Calculated properties

Calculations on monoclinic InGaO3 with r²SCAN yield a calculated bandgap of 2.34 eV. As measured, it has a band gap of 3.3 eV (β-Ga2O3 type, approximate).
Calculations on Y2HPO2 (Cmcm) with r2SCAN+D4 yield a calculated bandgap of 1.13 eV.
Calculations on Cu5NiGa2S8 (Imm2) with r²SCAN yield a shear modulus G of 31 GPa and an E of 83 GPa.
With r²SCAN, we obtain for the (0001) surface of CdAlGe3Si3AsS (R3m) a specific surface energy of 0.88 J/m2.
With r2SCAN+U, we obtain for SrFe2O4 (Pnma) a site magnetic moment (max.) of 4.00 μB, a magnetic polarization J of 0.00 T and an energy gain of the FM state over the most stable alternative spin configuration of -82 meV per magnetic atom.
With vdW-DF-cx, we obtain for Sb2Te5 (R-3m) a net magnetization of 0.00 μB per atom.
Calculations on Ag2AuCrS4 (Pbam) with r²SCAN yield a volume per atom of 19.9 Å³/atom.
Calculations on the (001) surface of Ag2HgGeS4 (I-42m) with r²SCAN yield an ionization potential (IP) of 5.32 eV.
Calculations on L12 Co3Pt with r²SCAN yield a net magnetization of 1.59 μB per atom.
Calculations on Rb3Ag2GaS4 (P21/c) with r2SCAN+rVV10 yield a Debye average elastic wave velocity (vm) of 1.66 km/s, a highest acoustic velocity v_max over all propagation directions of 3.48 km/s, a slowest speed of sound in any crystal direction of 1.14 km/s, a polycrystalline acoustic impedance of 11.3 MRayl and a Cahill minimum thermal conductivity κ_min at 300 K of 0.34 W m-1 K-1.
With r2SCAN+rVV10, we obtain for Cd2Se3S (P2_1) a calculated density of 5.81 g/cm3, an E_compound − E_competing phases of 38 meV atom⁻¹ and a crystal binding energy relative to isolated atoms of 2.77 eV per atom.
Calculations on ZnNiMnF6 (P4_2nm) with r2SCAN+U yield a shear modulus G of 36 GPa and an E of 98 GPa.
Calculations on ZnCoS2 (P-4m2) (temperature: 300) with Boltzmann equation in r2SCAN (remark: without scattering by spins) yield an average κL (r2SCAN, 300 K) of 43.0 W m-1 K-1, a worst-direction phonon thermal conductivity kph at 300 K (Boltzmann transport, r2SCAN) of 40.37 W m-1 K-1 and a κL,max/κL,min at 300 K (r2SCAN, BTE) of 1.10.
With r2SCAN+rVV10, we obtain for KW2SbO8 (P1) a calculated density of 6.23 g/cm3 and a crystal binding energy relative to isolated atoms of 5.77 eV per atom.
Calculations on AgAl (P-6m2) with r2SCAN+rVV10 yield a net magnetization of 0.00 μB per atom.
Calculations on Ag3SbS4 (Pmn2_1) with HSE yield an enthalpy of formation of -0.20 eV per atom.
With r2SCAN+rVV10, we obtain for CdAl2SiP4 (I-42m) a bulk modulus of 89 GPa.
Calculations on BaHgGeTe4 (Ama2) (temperature: 300) with r²SCAN yield a r2SCAN BTE lattice thermal conductivity along c at 300 K of 0.51 W m-1 K-1.
Calculations on Be2TiGeN4 (Pmn2_1) (temperature: 300, grain: 20) with Boltzmann equation in PET-MAD, on a structure that the potential relaxed and DFT didn't yield a relative weight of the Wigner coherence term in κ_lat at 300 K (BTE with an ML interatomic potential) of 0.76 %, a relative contribution of four-phonon processes to the scattering of heat-carrying modes at 300 K, from the Boltzmann transport equation with a machine-learned potential of 2.1 %, a phonon mean free path at which the normalized cumulative κL reaches 0.5 (BTE with an MLFF, T = 300 K) of 91.7 nm, a lattice thermal conductivity along the a axis at 300 K from the Boltzmann transport equation with a machine learning interatomic potential of 39.47 W m-1 K-1, a b-axis lattice thermal conductivity at 300 K (machine-learned interatomic potential, phonon BTE) of 29.42 W m-1 K-1 and a c-axis phonon thermal conductivity κph at T = 300 K (Boltzmann transport equation, MLFF) of 31.41 W m-1 K-1.
With r²SCAN, we obtain for the (111) surface of Fe3Co3Rh2 (P4/mmm) a specific surface energy of 2.52 J/m2.
With r2SCAN+rVV10, we obtain for Sr7YO8 (Fm-3m) a shear modulus G of 66 GPa and an E of 163 GPa.
With r2SCAN+rVV10, we obtain for Sn2O3 (R-3) a bulk modulus of 40 GPa.
Calculations on norbergite-type Al3BO6 with r²SCAN yield a calculated density of 3.78 g/cm3, an E_compound − E_competing phases of 18 meV atom⁻¹ and a crystal binding energy relative to isolated atoms of 6.52 eV per atom.
Calculations on Lu2Y2C3 (I2_13) (temperature: 300) with r²SCAN yield a maximum directional lattice thermal conductivity at 300 K from the Boltzmann transport equation with r2SCAN of 3.24 W m-1 K-1, a lattice contribution to the thermal conductivity at 300 K (directional average, single isotope per element, r2SCAN + BTE) of 3.26 W m-1 K-1, a Γ_4ph/Γ_total of heat-carrying phonons at 300 K (r2SCAN, BTE) of 12.0 %, a Λ at κ_cum/κL = 0.5 (r2SCAN phonon BTE, 300 K) of 10.9 nm, a lattice thermal conductivity along the a axis at 300 K from the Boltzmann transport equation with r2SCAN of 3.24 W m-1 K-1 and a phonon thermal conductivity along b at 300 K from r²SCAN Boltzmann transport calculations of 3.24 W m-1 K-1.